Computed values

## Mg2BeCdS4 in R3m
HSE results
lattice constant a: 3.890 Å
lattice constant c: 77.59 Å

## Pt2Si3 in P63/mmc, Rh substituting for Si (6-fold site), 4.17% Rh
r²SCAN results
lattice constant a: 3.910 Å
lattice constant c: 12.03 Å
mean distance from the doped site to its 6 nearest neighbours: 2.689 Å
change in volume per atom: 0.178 %

## perovskite ZnGeO3 in Pnma, orthorhombic, substitutional Pb impurity at the Zn site, substitution level 1/8
HSE results
lattice constant a: 5.145 Å
lattice constant b: 7.359 Å
lattice constant c: 5.058 Å
mean distance from the doped site to its 4 nearest neighbours: 2.361 Å
change in volume per atom: 3.568 %

## Sr-Ca-Ga compound SrCa2Ga9 in R-3m, rhombohedral
GGA-PBEsol results
lattice constant a: 5.634 Å
mean distance from Ga to its 6 nearest neighbours: 2.764 Å